Calculated properties

| crystal | symmetry | system | theory | remark | result |
|---|---|---|---|---|---|
| h-BN | P63/mmc | Mg on B's site next to N on B's site, at the measured lattice, charge 0, spin 1/2, about C1 symmetry, nucleus: N with 1 N at 1.31 Å, 1 B at 1.44 Å and 1 Mg at 1.94 Å, 1.31 Å from the atom with the most spin | r2SCAN on HSE06 geometries | in a test radical the isotropic part was over 25% off the all-electron value | isotropic part of the nitrogen-14 hyperfine tensor 10.9 MHz; nitrogen-14 anisotropic hyperfine parameter (A∥ − a)/2 10.7 MHz |
| β-Ga2O3 | C2/m | Sb on Ga's site, charge +1, spin 1/2, on the Ga site with 6 O at a mean 2.00 Å, about Cs symmetry, nucleus: Ga with 4 O at 1.82 to 1.85 Å, 3.42 Å from the atom with the most spin, mean of 2 alike | PBEsol on HSE06 geometries | this charge is never the stable one; the isotropic part lacks core polarization | isotropic hf interaction constant a of ⁶⁹Ga 88.4 MHz; anisotropic part (A∥ − a_iso)/2 of the ⁶⁹Ga hyperfine interaction 2.16 MHz |
| alpha-quartz SiO2 | P3221 | Mg on Si's site next to a vacancy of O, net spin 0 μB at charge 0 and 1 μB at charge -1, in a metastable form at charge 0 | DD-r2SCAN | it has rearranged away from the named sites; one vibration describes it poorly; such barriers missed their lab check, and real ones can be far lower | Marcus barrier for conduction-band electron capture by the 0 charge state 0.31 eV; Marcus barrier height for hole trapping at the defect with charge -1 0.77 eV |
| amorphous phase of In-Ga-Zn-O with 2:3:1 cation stoichiometry | - | O atom (bonded to 1 In, 1 Ga and 1 Zn; 3.05 Å from the defect) at an O vacancy with one H 6.0 Å away (charge -1; as H on metal; the missing O was bonded to 1 In and 2 Ga; the metals nearest to the vacant site are In at 2.0 Å, Zn at 2.3 Å, Ga at 2.5 Å, Ga at 3.0 Å and In at 3.1 Å) | r²SCAN | not checked against measurements; a learned potential made the glass; it may ionize in a larger cell; metals trap two of the electrons, and in HSE06 such forms are almost never as stable as charge +1; without the cell's charged background, about 0.2 eV higher per unit of positive charge; with the core hole its sign may differ | O 1s BE shift (initial state only) vs. mean O BE of the defect-free film -0.12 eV; defect-induced initial-state shift in the O 1s binding energy of the same atom 0.12 eV |
| Mn_1 on clean GaAs(110) | - | - | r2SCAN+rVV10 | - | distance to the closest Ga atom at the transition state for the easiest surface hop 2.42 Å; saddle-point height over the outermost atom of the clean surface, lowest-energy hopping path 0.28 Å; Bader charge at the saddle point of the lowest-barrier hop 0.77 e; absolute Hirshfeld spin moment of the adatom at the saddle point of the easiest hop 4.62 Bohr magnetons |
| CH2OH adsorbed on η2-CuAl(001) terminated by Al and Cu (axes b < c < a) | - | - | RPBE//rev-vdW-DF2 | the same calculation in rev-vdW-DF2 missed its lab check | reaction energy to form it from the gases CH4, H2O and H2 1.03 eV |
| reaction Ni(CH2CHCH2)(Cp)* → Ni(CH2CCH2)(Cp)* + H* on Ni-terminated δ-Ni2Si(100) (axes b < a < c) precovered with 1.9 CH2CHCH2 per nm² | - | surface cell area 1.05 nm² | r2SCAN+rVV10//rev-vdW-DF2 | the same calculation in rev-vdW-DF2 missed its lab check on clean surfaces' barriers; the layer rearranges into a higher form than its reference, and a lower one may exist; close to its periodic image, so may depend on the cell's size; DFT didn't follow the whole path | TS energy vs. gas-phase reactant -1.07 eV |
| (01-12) surface of InF3 | - | ligand transfer F* + HCOOH → HCOO* + HF, which hands HCOO to a top In atom (originally bonded to 6 F), 1.17 nm² surface cell | HSE06-D3(BJ)//r2SCAN+rVV10 | not checked against measurements; the product has a lower form | ΔE (separated reactants → separated products) 0.07 eV; desorption energy of the gaseous reaction product 0.34 eV |
| B3 aluminum phosphide | - | interstitial zinc, in the q = +2 charge state | HSE | - | isotropic on-site force constant of Zn 6.7 eV/Å² |
| gas-phase dissociative electron attachment e⁻ + In(SiMe3)Cl2 → In(SiMe3)Cl + Cl⁻ | - | - | CCSD(T)//ωB97X-D3(BJ) | not checked against measurements | thermochemical reaction threshold ΔE(0 K) 0.43 eV |
| CdI2-type ZnBr2 layer stacked antiparallel on SnSe2 in the AbC BaC configuration | - | stacking listed bottom to top, anions in uppercase, layers strained to a common in-plane lattice constant | optB86b-vdW | not checked against measurements | electrostatic potential offset between vacuum plateaus (top minus bottom) 98.3 mV; interlayer shear mode of rigid layers 14.1 cm-1; LB mode frequency (rigid-layer approximation) 27.2 cm-1 |
| cadmium telluride | #216 | Cu_i at the core of the undissociated screw dislocation, Burgers vector 1/2⟨110⟩, line along ⟨110⟩, core structure: shuffle set, in the middle of a six-membered ring, one defect per 18.5 Å of line | r²SCAN | this method missed its lab check in Si; the core shifts or is rebuilt, so it depends on the defects' spacing | binding energy to the dislocation in charge state +1 (positive = attractive) 0.53 eV |